r2SCAN predicts that Pd$_{3}$Pt$_{12}$Ru in #123 has an average volume of ruthenium atoms by Bader partitioning of 13.0 Å3, an average volume of palladium atoms by Bader partitioning of 13.5 Å3 and an average volume of platinum atoms by Bader partitioning of 15.7 Å3.

r2SCAN+rVV10 predicts that C$_{2}$H$_{10}$As$_{2}$N$_{2}$O$_{4}$ in #15 has an average volume of carbon atoms by Bader partitioning of 7.9 Å3, an average volume of hydrogen atoms by Bader partitioning of 4.1 Å3, an average volume of arsenic atoms by Bader partitioning of 20.2 Å3, an average volume of oxygen atoms by Bader partitioning of 16.3 Å3 and an average volume of nitrogen atoms by Bader partitioning of 13.5 Å3.

r2SCAN predicts that lithium metaniobate in #57 has an average volume of lithium atoms by Bader partitioning of 3.3 Å3, an average volume of niobium atoms by Bader partitioning of 9.0 Å3 and an average volume of oxygen atoms by Bader partitioning of 13.6 Å3.

r2SCAN predicts that Gd3Mg3PtGe2 in P-62m has an average volume of gadolinium atoms by Bader partitioning of 19.7 Å3, an average volume of magnesium atoms by Bader partitioning of 7.1 Å3, an average volume of platinum atoms by Bader partitioning of 46.1 Å3 and an average volume of germanium atoms by Bader partitioning of 36.0 Å3.

r2SCAN predicts that CuF$_{6}$Sr in #166 has an average volume of strontium atoms by Bader partitioning of 15.9 Å3, an average volume of copper atoms by Bader partitioning of 6.3 Å3 and an average volume of fluorine atoms by Bader partitioning of 12.6 Å3.

r2SCAN+rVV10 gives BaIn$_{2}$Sb$_{2}$ in #166 an average volume of barium atoms by Bader partitioning of 29.4 Å3, an average volume of indium atoms by Bader partitioning of 29.8 Å3 and an average volume of antimony atoms by Bader partitioning of 43.8 Å3.

r2SCAN gives Al$_{4}$La$_{3}$Pt$_{2}$ in #12 an average volume of lanthanum atoms by Bader partitioning of 24.2 Å3, an average volume of platinum atoms by Bader partitioning of 36.2 Å3 and an average volume of aluminum atoms by Bader partitioning of 17.1 Å3.

r2SCAN gives Be$_{2}$CsF$_{6}$Na in #15 an average volume of cesium atoms by Bader partitioning of 32.0 Å3, an average volume of sodium atoms by Bader partitioning of 8.9 Å3, an average volume of beryllium atoms by Bader partitioning of 1.3 Å3 and an average volume of fluorine atoms by Bader partitioning of 16.0 Å3.

r2SCAN gives Ga$_{2}$Sc$_{3}$Zn in #164 an average volume of scandium atoms by Bader partitioning of 12.2 Å3, an average volume of zinc atoms by Bader partitioning of 22.6 Å3 and an average volume of gallium atoms by Bader partitioning of 25.9 Å3.

r2SCAN+rVV10 predicts that PdSb$_{2}$Sr in #63 has an average volume of strontium atoms by Bader partitioning of 20.5 Å3, an average volume of palladium atoms by Bader partitioning of 22.7 Å3 and an average volume of antimony atoms by Bader partitioning of 31.6 Å3.

r2SCAN+rVV10 predicts that Rb4Ag2BiSb in Amm2 has an average volume of rubidium atoms by Bader partitioning of 31.7 Å3, an average volume of silver atoms by Bader partitioning of 35.1 Å3, an average volume of bismuth atoms by Bader partitioning of 53.1 Å3 and an average volume of antimony atoms by Bader partitioning of 50.7 Å3.

r2SCAN predicts that DyP in Fm-3m has an average volume of dysprosium atoms by Bader partitioning of 16.2 Å3 and an average volume of phosphorus atoms by Bader partitioning of 29.2 Å3.

r2SCAN predicts that GaIr$_{2}$SiSr$_{2}$ in #99 has an average volume of strontium atoms by Bader partitioning of 22.6 Å3, an average volume of iridium atoms by Bader partitioning of 22.9 Å3, an average volume of gallium atoms by Bader partitioning of 26.0 Å3 and an average volume of silicon atoms by Bader partitioning of 22.3 Å3.

r2SCAN+rVV10 gives C$_{8}$H$_{14}$O$_{5}$ in #4 an average volume of carbon atoms by Bader partitioning of 7.0 Å3, an average volume of hydrogen atoms by Bader partitioning of 5.8 Å3 and an average volume of oxygen atoms by Bader partitioning of 13.6 Å3.

r2SCAN+rVV10 predicts that Ag$_{3}$Ba$_{2}$Sb$_{5}$ in #15 has an average volume of barium atoms by Bader partitioning of 28.7 Å3, an average volume of silver atoms by Bader partitioning of 23.1 Å3 and an average volume of antimony atoms by Bader partitioning of 32.1 Å3.

r2SCAN predicts that Cu$_{2}$F$_{6}$Fr in #141 has an average volume of francium atoms by Bader partitioning of 39.2 Å3, an average volume of copper atoms by Bader partitioning of 7.6 Å3 and an average volume of fluorine atoms by Bader partitioning of 13.4 Å3.